Computed values

- BiAg3S4 in I-42m, #121: PBEsol elastic constant C33 69.44 GPa, elastic constant C44 17.40 GPa, ν (Hill average) 0.415, polycrystalline longitudinal elastic wave velocity vl 3.691 km s⁻¹, transverse sound velocity vt of the polycrystalline aggregate 1.406 km s⁻¹, Debye temperature ΘD from the average sound velocity 164.7 K
- RuTa2N in P-6m2, #187: PBEsol cell volume per atom 13.3 Å^3/atom
- MgPb4S4Se in R-3m, #166: r2SCAN cell volume per atom 25.4 Å^3/atom
- Al2La2Te in R-3m, #166: mBEEF ΔHf -1.07 eV atom⁻¹
- Pd2B in Pnnm, #58: LDA near-Fermi-level density of states (DOS, window half-width ≈ 0.2 eV) 0.277 states/eV per atom
- α-B in R-3m, +2.4% biaxial strain in the (0001) plane, other dimensions held: HISS calculated lowest direct band-gap energy E_dir 3.195 eV [experiment: B (amorphous): smallest direct gap = 2.08 eV (298 K, onset of direct absorption, tentative assignment, 0.37 um film, optical absorption)]
- PtMn2W in P4/mmm, #123, under uniaxial strain of +1.6% in the [110] direction, other dimensions fixed: PBEsol (remark: without LO-TO splitting) highest-frequency Γ mode without LO–TO splitting 258 cm-1
- Sn4SSeTe2 in R3m, #160, biaxial ε∥ = +3.6%, (11-20) plane: SOGGA (remark: doubtful: the cells may differ in a second way, such as a distortion that only some of them made, so their differences needn't come from the stated change) total energy per atom referenced to zero strain 18.25 meV/atom
- Cs5F4Cl in C2/m: r2SCAN+D3(BJ)-ATM electron band mass 0.42 m_0
- RbC2O2 in C2/m, #12: PBEsol lowest ω_opt(Γ) (< 0 if imaginary) 63.41 cm-1, average high-frequency dielectric constant 2.660, long-wavelength index of refraction (isotropic average) 1.631
- MgPb2SSe2 in Imm2, #44, under uniaxial strain of +1.5% in the [100] direction, other dimensions fixed: r2SCAN (remark: without LO-TO splitting) highest-frequency Γ mode without LO–TO splitting 206 cm-1
- Hg2Zn4Se2TeS3 in C2, #5: SevenNet-0 (machine-learned potential) cell volume per atom 25.1 Å^3/atom
- Cd2Hg3S3Se2 in Imm2: PBEsol ΔHf -0.36 eV atom⁻¹
- Ga3InP4 in R3m, #160: HSE06 cell volume per atom 21.7 Å^3/atom
- Co3Fe2Ge in P-3m1, #164: PBEsol (remark: without LO-TO splitting) highest-frequency Γ mode without LO–TO splitting 268 cm-1
- In3Al2AsSb4 in R3m, on the lattice of In3Ga2AsSb4: r2SCAN (remark: without LO-TO splitting) highest-frequency Γ mode without LO–TO splitting 350 cm-1
- Na3HF2 in Immm, #71, -0.8% [001] uniaxial strain: LDA total energy per atom referenced to zero strain 0.251 meV/atom, uniaxial stress σ (positive in tension) -0.580 GPa
- SnGa2Ni2 in P-3m1, #164, biaxial ε∥ = -3%, (0001) plane: HSE03 lowest ω_opt(Γ) (< 0 if imaginary) 123.3 cm-1
- Ga4BSb5 in I-4, #82: r2SCAN ρ 5.672 g/cm^3, avg. NN distance rNN 2.474 angstrom, unit-cell parameter a 9.392 angstrom, unit-cell edge length c 5.964 angstrom, mean first-shell distance at the Sb site 2.474 angstrom
- MnPb in P213: r2SCAN cell volume per atom 22.4 Å^3/atom
- Pt3Ru in Pm-3m, #221: r2SCAN+rVV10 cell volume per atom 14.7 Å^3/atom
- HfSe2Br2 in P-1, #2: r2SCAN+D3(BJ) ΔHf -1.35 eV atom⁻¹
- SnZn2CaSi in I-4m2, #119: r2SCAN ρ 5.107 g/cm^3, avg. NN distance rNN 2.680 angstrom, unit-cell parameter a 4.312 angstrom, unit-cell edge length c 11.11 angstrom, average nearest-neighbor distance at the 8-coordinate Sn site 2.862 angstrom
- HfSi3CGe3 in R3m, #160: HSE06 calculated Eg 0.38 eV
- Al4In3P6As in R3m, #160: RS-DDH calculated lowest direct band-gap energy E_dir 2.189 eV
- Au2P2Se3S in P1, #1: HSE06+D3(BJ) (remark: doubtful) calculated lowest direct band-gap energy E_dir 0.937 eV
- CdMg6O7 in Immm, #71: PBEsol lowest ω_opt(Γ) (< 0 if imaginary) 90.02 cm-1, average high-frequency dielectric constant 3.591, direction-averaged lattice contribution to the thermal conductivity at 300 K 10.32 W/(m·K), isotopically pure lattice thermal conductivity κ_pure at 300 K, averaged over x, y and z 10.63 W/(m·K), long-wavelength index of refraction (isotropic average) 1.895
- gray Se, (11-20) plane strained biaxially by +1.6%, remaining dimensions unchanged: PBEsol+D3 (remark: doubtful: it relaxed to a cell whose proportions differ from the given one's by over 8%) total energy per atom referenced to zero strain 3.767 meV/atom, average of the two in-plane principal stresses (tension taken as positive) 1.755 GPa
- Al3MgBa in I-4m2, #119, -1% [100] uniaxial strain: HSE06 cell volume per atom 24.9 Å^3/atom
- WMoIrCo in Pmmm, +2.4% biaxial strain in the (001) plane: HSE06 calculated Eg 0.00 eV
- gudmundite (FeSbS): r2SCAN Debye temperature ΘD from the average sound velocity 497.7 K
- Ti3GeO8 in Pmmm: PBEsol lowest ω_opt(Γ) (< 0 if imaginary) -79.39 cm-1